Formula  Case  Method  Remark  Lowest-formation-energy charge state with the Fermi level at the valence band edge of amorphous In2O3 [e]
an O vacancy with added N near the interface of amorphous HfO2 on amorphous In2O3  1.0 Å into the amorphous HfO2 from interface 1  r²SCAN  one site in one model; shallow levels aren't counted; the defect moves or rebonds away from this site; includes a wider rearrangement of the stack; a more oxidized form may be more stable  5